Task: estimate the PBEsol ΔSCF on r²SCAN+rVV10 geometries result for a surface Hf atom (bonded to 7 O; 1.6 Å below the adsorbate-free surface's top heavy atom) beside intact adsorbed SiH2(NMe2)2 on hydroxylated monoclinic HfO2(-111), with 2.3 terminal OH and 2.3 bridging OH per nm² (coverage 0.76 per nm²) (remark: its lab check passed, but had no case like this; its calibration, in a metal, may not carry over; a bond of the surface opens; less sure for a transition metal in a compound).
Answer: BE(Hf 4f7/2) relative to E_vac of the surface prior to adsorption (single-line experimental calibration) 20.90 eV

Q: What does PBEsol ΔSCF on r²SCAN+rVV10 geometries give for a Hf atom (in C2H7Cl2HfN2; bonded to 2 N and 2 Cl, and to 2 O of the surface) of the adsorbed product of the step O-HfCl3* + Me2NNH2 → O-HfCl2(NHNMe2)* + HCl (earlier: HfCl4 binds at O-H and loses Cl as HCl) on α-cristobalite SiO2(101) with 4.9 single silanols per nm² (coverage 0.61 per nm²) (remark: its lab check passed, but had no case like this; its calibration, in a metal, may not carry over; the product may have lower forms; less sure for a transition metal in a compound)?
A: The BE(Hf 4f7/2) relative to E_vac of the surface prior to adsorption (single-line experimental calibration) is 21.96 eV.